First-principles data

When Bi$_2$S$_2$Te (C2/m) is calculated with rev-vdW-DF2, the formation energy is -0.35 eV per atom. When KGaSi (P$\bar{6}$m2) is calculated with LDA (remark: doubtful: it includes the strain energy of another functional's geometry), the formation energy is -0.12 eV per atom. When RhPt (P4/mmm) is calculated with HSE06 (remark: doubtful: it includes the strain energy of another functional's geometry), the formation energy is 0.00 eV per atom. We ran SCAN on Au2ZrCl6 (P-3m1) and found that its formation energy is -1.05 eV per atom. When Sr$_3$SnSe$_4$ (Pm$\bar{3}$m) is calculated with LDA, the formation energy is -1.69 eV per atom. We ran r2SCAN on Sn$_2$TaS$_3$Te$_3$ (P3m1) (remark: doubtful: it includes the strain energy of another functional's geometry) and found that its formation energy is -0.38 eV per atom. When Ta$_2$Mo$_3$ (R$\bar{3}$m) is calculated with HSE06, the formation energy is -0.21 eV per atom. When monoclinic TaMoGe2Si2 (C2/m, No. 12) is calculated with r2SCAN, the formation energy is -0.23 eV per atom.